Computed values

Compound, System, Theory, Remark, Result
near-interfacial nitrogen vacancy in the Al2O3/GaN(0001) system, "interface 2 (Al2O3 on N-polar GaN(000-1)), 0.9 Å into the GaN", r2SCAN meta-GGA, one site in one model; includes a wider rearrangement of the stack; a lower state of another sort isn't counted; the same calculation in HSE06 missed its lab check, "ε(+3/+1) − E_VBM, GaN 0.02 eV"
"Si DB (N_3 back-bonds) with added F, Si3N4 on polar GaN, near-interface", "N-face (000-1) GaN/a-Si3N4 interface 2, 1.0 Å into the Si3N4", HISS, one site in one model; a metastable level in HSE06; the glass itself may hold the carrier; a lower structure may be missing; the carrier is trapped on other atoms nearby; the same calculation in HSE06 missed its lab check, "ε(+1/0) − E_VBM, GaN 0.90 eV"
near-interfacial nitrogen vacancy in the Al2SiO5/GaN(0001) system, "0.8 Å into the GaN from interface 2 (N-face (000-1) GaN against Al2SiO5), site bonded to 3 Ga + 1 Si", HISS, one site in one model; a metastable level in HSE06; includes a wider rearrangement of the stack; the same calculation in HSE06 missed its lab check, "ε(+3/+2) − E_VBM, GaN 1.17 eV; ε(+2/+1) − E_VBM, GaN 1.08 eV; ε(+1/0) − E_VBM, GaN 3.88 eV"
V_Ga near the HfO2/GaN(0001) interface, "3.5 Å into GaN from interface 1, Ga-polarity (0001) face of GaN touching HfO2, 4 bonds to N", HISS, one site in one model; a metastable level in HSE06; the defect moves or rebonds away from this site; includes a wider rearrangement of the stack; the same calculation in HSE06 missed its lab check, "ε(+2/+1) − E_VBM, GaN 2.61 eV; ε(+2/-1) − E_VBM, GaN 1.96 eV"
N_O near the interface of the SiO2-capped polar faces of GaN, "2.0 Å on the SiO2 side of interface 2 (N-face GaN(000-1)/a-SiO2), 1 Ga + 1 Si coordinated site", HSE06 hybrid DFT, one site in one model; this method missed its lab check, "ε(+2/+1) − E_VBM, GaN 0.72 eV; E_CBM(GaN) − ε(+2/+1) 2.49 eV; E_t − E_v (+2/+1), a-SiO2 1.77 eV; CTL (+2/+1) depth below the a-SiO2 CBM 5.70 eV; ε(+1/0) − E_VBM, GaN 1.51 eV; E_CBM(GaN) − ε(+1/0) 1.70 eV"
"V_Ga close to the coherent Al0.25Ga0.75N/GaN(0001) heterointerface, Al0.25Ga0.75N strained to GaN", "1.6 Å into GaN from interface 2, N-face GaN (000-1) / Al0.25Ga0.75N, 4-fold N coordination", TASK, one site in one model; one charge is only metastable; the defect moves or rebonds away from this site; a broken-symmetry spin state; the same calculation in HSE06 missed its lab check, "ε(+2/+1) − E_VBM, GaN -0.38 eV"